First-principles data

formula  space group  method  bulk modulus K [GPa]
CaLa2Ru  R-3m  hybrid DFT (HSE06)  25
Cs2Na2STe  P4mm  PET-OMat-S (machine-learned potential)  16
Ba2SrO3  P-3m1  DFT (PBEsol)  82
BiSbS2Br2  P-1  rVV10  25